With MACE-MPA-0+D3(BJ) (machine-learned potential), we obtain for BaAl2TiO6 (R-3) a Voigt–Reuss–Hill shear modulus of 45.42 GPa, an aggregate Young's modulus Y (VRH) of 119.8 GPa, a single-crystal elastic constant C11 of 253.8 GPa, a single-crystal elastic constant C12 of 79.69 GPa, a single-crystal elastic constant C13 of 43.76 GPa and a single-crystal elastic constant C33 of 177.4 GPa.

Calculations on Ta3Sb2 (R-3m) with DFT (LDA) yield a DOS within ~0.2 eV of E_F of 0.601 states/eV per atom.

Calculations on C6Cl4O2 (P2_1/c) with r2SCAN+D3(BJ) (remark: doubtful) yield an average electron effective mass of 3.74 mₑ.

With r2SCAN+rVV10, we obtain for Pb2SnS3 (Amm2) (-0.5% uniaxial strain along [001]) a lattice constant a of 12.58 Å, a lattice parameter b of 4.113 Å, a unit-cell edge length c of 11.63 Å, a theoretical density of 6.947 g/cm3, a ⟨d_NN⟩ of 2.650 Å and a smallest first-neighbour distance of tin of 2.530 Å.